We ran r2SCAN meta-GGA on tetragonal ZnAg2SiS4 (space group #121) and found that its harmonic average of the effective mass of holes over crystal directions is 1.088 m_0.
We ran PBEsol+DMFT on tetragonal intermetallic Sc3Ru2Al (space group #123) and found that its long-time d-shell moment in the paramagnet (maximum over sites) is 0.047 μB, its maximum instantaneous local moment of a d shell is 1.437 μB and its quasi-particle mass in units of the bare band mass is 1.048.
We ran PET-OMat-S (machine-learned potential) on hexagonal ScInSe2 (scandium indium selenide) (space group #194) ((0001) in-plane biaxial strain of +2%) and found that its average volume per atom is 26 A^3/atom.
We ran r2SCAN meta-GGA on orthorhombic MgZr3N (magnesium zirconium nitride) (space group #47) (under 8 GPa pressure) (remark: without LO-TO splitting) and found that its highest phonon wavenumber at q = 0 (without LO–TO splitting) is 600 cm^-1.
We ran DFT (PBEsol) on RbCdBiF6 (space group P312) and found that its electron band mass is 1.15 m_0.
When triclinic As2TeSeCl2 (space group #2) is calculated with HSE06+D3(BJ), the calculated E_gap is 1.4 eV.
We ran r2SCAN+SOC on orthorhombic V2TaNbC4 (vanadium tantalum niobium carbide) (space group #47) and found that its average volume per atom is 10 A^3/atom.
We ran DFT (PBEsol) on rhombohedral Zr2GaC (zirconium gallium carbide) (space group #166) and found that its polycrystalline P-wave velocity is 6.072 km s⁻¹, its transverse sound velocity vt of the polycrystalline aggregate is 3.525 km s⁻¹ and its Debye temperature derived from elastic moduli is 457.8 K.
When MoCu2Al (space group P2/m) is calculated with DFT-LDA, the mean density of states in a window of roughly ±0.2 eV centred on EF is 0.494 states/eV per atom and the average Fermi velocity is 3.679 10⁵ m/s.
We ran r2SCAN meta-GGA on LaZn2P2 (space group I4/mmm) and found that its ρλ product along [001] is 24.72 10⁻¹⁶ Ω m².
When rhombohedral Zn3CdGeO6 (space group #160) is calculated with HSE06 hybrid DFT, the calculated direct band gap is 1.425 eV and the harmonic average of the effective mass of holes over crystal directions is 0.856 m_0.
We ran mTASK on monoclinic Sn2SiGeSe6 (space group #4) and found that its electron band mass is 0.72 m_0.
We ran DFT-LDA on cubic intermetallic HfAuCuIn (space group #216) and found that its E_f is -0.3 eV per atom.
We ran PET-OMat-S (machine-learned potential) on MgGe2HgTe4 (space group P2/m) and found that its E_f is -0.2 eV per atom.
We ran r2SCAN meta-GGA on rhombohedral intermetallic SrNiCu2 (space group #160) and found that its (ρλ)_ab is 11.04 10⁻¹⁶ Ω m² and its ρλ product along [001] is 27.03 10⁻¹⁶ Ω m².
When hexagonal intermetallic NiAg2Sn2 (space group #187) is calculated with r2SCAN meta-GGA, the ρ_calc is 8.921 g/cm³, the mean NN distance is 2.667 Å, the lattice parameter a is 4.481 Å, the c-axis lattice parameter is 5.479 Å and the average nearest-neighbor distance at the 11-coordinate Ag site is 2.895 Å.